Calculated properties

| Compound | Symmetry | System | Theory | Remark | Result | measured |
|---|---|---|---|---|---|---|
| TaHoBa$_2$O$_6$ | Fm$\bar{3}$m, no. 225 | - | SCAN+rVV10 | - | theoretical widest DOS gap near the Fermi level E$_F$ 3.309 eV; theoretical HOMO-LUMO energy gap ΔE$_{HL}$ 3.309 eV | - |
| Sn$_2$BaTe$_3$ (110) surface | Pmc2$_1$, no. 26 | 4.1 Å thick layer | DFT-LDA | - | theoretical band gap 1.27 eV | - |
| Mo$_2$Y$_2$Ge$_2$C | C2/m, no. 12 | - | MACE-MPA-0 (machine-learned potential) | without LO-TO splitting | top zone-centre optical mode 620 1/cm | - |
| ordered MgSn$_{0.5}$Si$_{0.5}$P$_2$ | I$\bar{4}$, no. 82 | Pb$_{Sn}$, on 1 of 8 sublattice sites | HSE | - | theoretical widest DOS gap near the Fermi level E$_F$ 2.150 eV; theoretical HOMO-LUMO energy gap ΔE$_{HL}$ 2.150 eV | - |
| GaIn$_2$ScO$_6$ | R3, no. 146 | - | GGA-PBEsol | - | a-axis length 5.347 angstrom; c-axis length 14.17 angstrom; density ρ 6.250 g/cc; mean NN distance 2.043 angstrom; average nearest-neighbor distance around In (CN = 6) 2.190 angstrom | - |
| AlCuRh$_{14}$ | P4/mmm, no. 123 | neutral Va$_{Rh}$ (site 5 of 5), vs. pure elements, 32 atoms/cell | r2SCAN+D3(BJ) | doubtful: it includes the strain energy of another functional's geometry | ΔE$_f$ 2.08 eV | - |
| W2Co3Ni3 | R32 | - | EAM (force field) | - | lowest zone-centre optic mode frequency (negative when imaginary) 40.00 1/cm | - |
| AlZn$_2$NO$_2$ (100) surface | Cmc2$_1$, no. 36 | 4.7 Å thick layer | PBEsol+D3(BJ) | - | electron affinity (EA) 3.42 eV | - |
| fcc Co (111) surface | - | 4.0 Å thick layer | HSE | - | theoretical band gap 0.00 eV | bulk Co (A1, Fm-3m): band gap 0 eV (metallic, no gap) |
| NbMo | - | (110) film, about 9 Å thick | HSE | - | theoretical band gap 0.00 eV | - |
| Ru$_2$Mo | - | (0001) thin film, thickness ≈ 13 Å, Fe substituted for the outermost Ru | PBEsol+SOC | - | electronic DOS in a window of about ±0.2 eV centered on the Fermi energy 1.428 states/eV per atom; maximum local spin moment 2.513 μB; maximum on-site orbital magnetic moment (absolute value) 0.101 μB | - |
| TiTa6Nb2 | P-3m1 | (11-20) surface, 4.6 Å film | r²SCAN | - | work function 4.58 eV | - |
| SnPdAuAg (110) surface | F$\bar{4}$3m, no. 216 | 18.4 Å thick layer | r2SCAN+rVV10 | - | electronic DOS in a window of about ±0.2 eV centered on the Fermi energy 0.334 states/eV per atom | - |
| Ag2AlBO4 | I-4 | (100) surface, 4.8 Å film | HSE12s | - | theoretical band gap 3.35 eV | - |
| La$_5$Si$_2$Sb | Fmmm, no. 69 | Ga$_{Si}$, on 1 of 8 sublattice sites | GGA-PBEsol | - | a-axis length 11.38 angstrom; cell parameter along the b axis 11.40 angstrom; c-axis length 13.98 angstrom; average distance from the dopant site to its nearest neighbor 2.716 angstrom; relative change in mean atomic volume 0.180 % | - |
| GaCoMn (100) surface | I4mm, no. 107 | 5.9 Å thick layer | HSE | - | magnetization M 1.83 μ_B/atom | - |